DFT results

Crystal; Case; Functional; Remark; Segregation energy from a substitutional site in bulk Ru (negative if bound) [eV]
Al atom at the [1-100]-axis symmetric tilt grain boundary on the (11-21) plane of hcp Ru; X_Ru substitutional at the GB, distance to GB plane 1.9 Å, one X atom per 0.84 nm²; r2SCAN meta-GGA; this method missed its lab check; -0.32